First-principles data

According to rev-vdW-DF2, Hf in place of one Mo atom 4.6 Å below the Mo(100) surface has a Hf z-coordinate relative to the top atoms of the clean slab (positive towards vacuum) of -4.58 Å, a Hf off-centering distance of 0.02 Å, a r(Hf–nearest Mo) of 2.76 Å, an atoms-in-molecules (AIM) charge of hafnium of 1.01 e and a maximum displacement of the host atoms of 0.06 Å.